* Ni₂MoGe₃ [Pmc2₁, no. 26]: PET-OMat-S (machine-learned potential) lowest optical phonon at the zone centre (negative if imaginary) 95.41 cm⁻¹
* HgC₄N₂H₄Br₂(100) slab [C2/m, no. 12], film thickness 6.0 Å: MS2 (remark: doubtful: it includes the strain energy of another functional's geometry) surface energy 0.05 J/m2
* Ag9Cu [Pmmm], (110) surface, 4.6 Å film: DFT (LDA) work function 5.03 eV
* Y₃Pt₈Cu [P1, no. 1], neutral Pt monovacancy (V_Pt) (site 4 of 4), supercell size: 36 atoms: DFT-HSE06 density of states within about 0.4 eV of the Fermi level 0.454 states/eV per atom
* Sr₂PdNi₃Sn₄ [P4̄m2, no. 115]: r²SCAN+rVV10 density of states within about 0.4 eV of the Fermi level 0.571 states/eV per atom
* Cs₂Zn₂STe₂(110) slab [C2/m, no. 12], film thickness 8.2 Å: HISS+SOC computed smallest direct gap 3.149 eV
* Lu₅Rh₃ [P6₃/mcm, no. 193], neutral Rh on the Lu site (Rh_Lu) (8-fold site), Rh-rich limit, 32-atom supercell: MACE-MPA-0 (machine-learned potential) defect formation energy -0.80 eV
* Hf₃Co₄Si₄ [Immm, no. 71], neutral Co on the Si site (Co_Si) (6-fold site), supercell size: 33 atoms: DFT-HSE06 density of states within about 0.4 eV of the Fermi level 0.418 states/eV per atom
* TiCoAl [Cmcm, no. 63], neutral Ti monovacancy (V_Ti), 36-atom supercell, referenced to the pure elements: DFT-PBEsol defect formation energy 2.86 eV
* IrNi₃ [P4/mmm, no. 123]: HISS (remark: doubtful: the cells may be in different spin or electronic states, so their differences needn't come from the stated change) net moment 0.95 μB/atom
* Y₅AgSe₄ [C2/m, no. 12]: PET-MAD-S 1.6 (machine-learned potential) volume 24.6 Å³/atom
* Pb6SSe5 [C2/m]: DFT-HSE06 computed band gap 0.81 eV